Calculated properties

Within HSE06 with spin–orbit coupling, holes in rock salt lanthanum monoarsenide is found to have a highest power factor normalised by the relaxation time at room temperature of 13 ×10¹⁰ W/(m K² s), a highest power factor normalised by the relaxation time at 600 K of 41 ×10¹⁰ W/(m K² s) and a highest power factor normalised by the relaxation time at 900 K of 76 ×10¹⁰ W/(m K² s).
Within r2SCAN+rVV10, nickel phosphorus triselenide (C2/m, No. 12) (at 600 K) is found to have a median group velocity of heat-carrying phonons along the direction of lowest thermal conductivity of 1.5 km/s and a median τph (heat carriers, lowest-κ direction) of 27 ps.
The Ru 3d5/2 core level of Ba5Ru2O10 (P63/mmc) was studied in DFT-HSE06, where its core-level-to-VBM binding energy difference equals 280.67 eV.
Within DFT-r2SCAN, Ag1 F5 Mg2 (Cmcm, No. 63) is found to have a highest phonon frequency ω_max of 579 cm-1, a highest LO phonon frequency at Γ of 579 cm-1, a DOS-weighted average phonon frequency ωav of 278 cm-1, a Debye temp. (from avg. phonon frequency) of 532 K, a largest gap in the phonon spectrum of 0 cm-1 and a ZPE of 51.6 meV per atom.
Within DFT-r2SCAN, In7 Pd3 (Im-3m, No. 229) is found to have a ħΩ_p of 4.9 eV, a ⟨v_F²⟩^(1/2) of 0.99 ×10⁶ m/s, a total DOS at the Fermi level (both spins) of 0.20 per eV per atom, a λ of 0.26, an electron-phonon coupling parameter for transport of 0.26 and a λtr-weighted median phonon energy of 9.3 meV.
Within r2SCAN+U, Ba2 Fe1 O4 (P21/c, No. 14) is found to have a ΔHf of -2.4 eV atom⁻¹.
Within DFT-HSE06, K3 O10 S2 V1 (P21, No. 4) is found to have an electronic dielectric constant of 2.28, a refraction index of 1.51, a birefringence of 0.039, a reflectance R (hν < Eg) of 0.041 and an electronic polarisability of 18.4 Å³ per formula unit.
gadolinium orthoaluminate perovskite was studied in DFT-r2SCAN, where its mean force-constant self-term for Gd equals 226 N/m, its mean force-constant self-term for Al equals 319 N/m and its mean force-constant self-term for O equals 223 N/m.
Within r2SCAN+U, Mn2 Na14 O9 (P-3, No. 147) is found to have a mean force-constant self-term for Na of 68 N/m, a mean force-constant self-term for Mn of 165 N/m and a mean force-constant self-term for O of 110 N/m.
Ag1 O5 Sn1 V1 (C2/c, No. 15) was studied in r2SCAN with spin–orbit coupling (remark: The undoped crystal's own electrons and holes change the coefficient by 10 μV/K or more up to 10¹⁸ per cm³ at 900 K, and the second set's often at heavier doping and lower temperature too. Those values hang on the gap, and on giving electrons and holes the same relaxation time. r2SCAN usually makes a gap too narrow. HSE06 gives these bands a gap of 2.76 eV; The holes are so heavy that they may hop rather than move in bands, which the calculation assumes), where its Seebeck coefficient S of the undoped material in its most conductive direction at 900 K equals -704 μV K⁻¹, its zero-doping Seebeck coefficient at 900 K in the second most conductive principal direction equals -882 μV K⁻¹ and its thermopower S at 900 K (undoped, direction of third-highest electrical conductivity) equals -700 μV K⁻¹.
Bi2 Sr1 Zn1 (I4/mmm, No. 139) was studied in PBEsol with spin–orbit coupling, where its ħω_ph at 50% of cumulative ρ(77 K) equals 6.7 meV.
Nb4CoNi (I422) was studied in DFT-r2SCAN, where its mean force-constant self-term for Nb equals 151 N/m, its mean force-constant self-term for Co equals 155 N/m and its mean force-constant self-term for Ni equals 182 N/m.